The Ta-H pair (Ta on Cu's site and interstitial H) in Cu in Fm-3m (108-site supercell, 3.21 Å apart, sharing 3 host neighbours, H beside 6 Cu) was studied in PBEsol on rescaled r²SCAN geometries (remark: not checked against measurements), where its binding energy of the complex (positive if association is favoured) equals -0.141 eV.